First-principles data

HSE06 ΔSCF on r²SCAN+rVV10 geometries predicts that a Si atom (in a molecule with no bond to the surface; bonded to 2 N and 2 C) of intact adsorbed SiMe2(NMe2)2 on hydroxylated α-Al2O3(0001), with 15.3 bridging OH per nm² (coverage 0.73 per nm²) (remark: not checked against measurements) has a Si 2p3/2 BE shift vs. Si bonded to 2 N and 2 C in Me2Si(NMe2)2(g) of -0.39 eV.
HSE06 predicts that a S-for-O substitution complexed with a Cu-for-Zn substitution in wurtzite zinc monoxide (charge +1, spin 1, about Cs symmetry, nucleus: S with 1 Cu at 2.24 Å and 3 Zn at 2.29 Å, part of the defect, 2.24 Å from the atom with the most spin) (remark: the isotropic part lacks core polarization) has an isotropic ³³S hyperfine constant of 16.2 MHz and a b(³³S) [A∥ = a + 2b] of 19.9 MHz.